Computed values

r²SCAN+U run on AlFeMo₂Na₂O₁₀ (space group P-1, triclinic) finished: energy lowering from the most stable collinear to a spiral spin structure = 0.0 meV per magnetic atom, deviation from collinearity of the nearest mutually rotated spins in the spin spiral = 0.00 deg, spin-spiral rotation angle per unit length = 0 ° per nm
r²SCAN+U run on orthorhombic manganese(II) orthovanadate finished: energy lowering from the most stable collinear to a spiral spin structure = 0.0 meV per magnetic atom, spin-spiral rotation angle per unit length = 0 ° per nm, deviation from collinearity of the nearest mutually rotated spins in the spin spiral = 0.00 deg
DFT (r2SCAN) run on FeCoGa2 (space group P4/mmm) finished: energy lowering from the most stable collinear to a spiral spin structure = 0.0 meV per magnetic atom, spin-spiral rotation angle per unit length = 0 ° per nm, deviation from collinearity of the nearest mutually rotated spins in the spin spiral = 0.00 deg, fraction of the spin-twist energy cost canceled by competing exchange interactions = 55 %
DFT (r2SCAN) run on CoGeMn₂ (space group I-4m2, tetragonal) finished: energy lowering from the most stable collinear to a spiral spin structure = 10.9 meV per magnetic atom, spin-spiral rotation angle per unit length = 250 ° per nm, real-space periodicity of the spiral magnetic order = 14 Å, deviation from collinearity of the nearest mutually rotated spins in the spin spiral = 43 deg
DFT (r2SCAN) run on BaCa2MnPHF4 (space group R3m) finished: energy lowering from the most stable collinear to a spiral spin structure = 17.3 meV per magnetic atom, spin-spiral rotation angle per unit length = 294 ° per nm, real-space periodicity of the spiral magnetic order = 12 Å, deviation from collinearity of the nearest mutually rotated spins in the spin spiral = 60 deg
DFT (r2SCAN) run on CoNi₂Te₂ (space group R-3m, rhombohedral) finished: energy lowering from the most stable collinear to a spiral spin structure = 0.0 meV per magnetic atom, spin-spiral rotation angle per unit length = 0 ° per nm, deviation from collinearity of the nearest mutually rotated spins in the spin spiral = 0.00 deg
DFT (r2SCAN) run on Ga₃Mn (space group P4₂/mnm, tetragonal) finished: energy lowering from the most stable collinear to a spiral spin structure = 0.0 meV per magnetic atom, deviation from collinearity of the nearest mutually rotated spins in the spin spiral = 0.00 deg, spin-spiral rotation angle per unit length = 0 ° per nm
r²SCAN+U run on FeIn₂MnO₆ (space group P-6m2, hexagonal) finished: energy lowering from the most stable collinear to a spiral spin structure = 9.4 meV per magnetic atom, spin-spiral rotation angle per unit length = 712 ° per nm, real-space periodicity of the spiral magnetic order = 5 Å, deviation from collinearity of the nearest mutually rotated spins in the spin spiral = 60 deg
DFT (r2SCAN) run on Cu₂F₉K₃ (space group R-3c, rhombohedral) finished: energy lowering from the most stable collinear to a spiral spin structure = 0.0 meV per magnetic atom, spin-spiral rotation angle per unit length = 0 ° per nm, deviation from collinearity of the nearest mutually rotated spins in the spin spiral = 0.00 deg, fraction of the spin-twist energy cost canceled by competing exchange interactions = 100 %
r²SCAN+U run on Fe3O4 (space group Imma) finished: energy lowering from the most stable collinear to a spiral spin structure = 0.0 meV per magnetic atom, fraction of the spin-twist energy cost canceled by competing exchange interactions = 10 %, deviation from collinearity of the nearest mutually rotated spins in the spin spiral = 0.00 deg, spin-spiral rotation angle per unit length = 0 ° per nm
r²SCAN+U run on CuO₈P₂Sr₂ (space group C2/m, monoclinic) finished: energy lowering from the most stable collinear to a spiral spin structure = 0.0 meV per magnetic atom, deviation from collinearity of the nearest mutually rotated spins in the spin spiral = 0.00 deg, spin-spiral rotation angle per unit length = 0 ° per nm
DFT (r2SCAN) run on Ag₄CdFe₂HfO₈ (space group C2/m, monoclinic) finished: energy lowering from the most stable collinear to a spiral spin structure = 2.0 meV per magnetic atom, spin-spiral rotation angle per unit length = 323 ° per nm, real-space periodicity of the spiral magnetic order = 11 Å, deviation from collinearity of the nearest mutually rotated spins in the spin spiral = 78 deg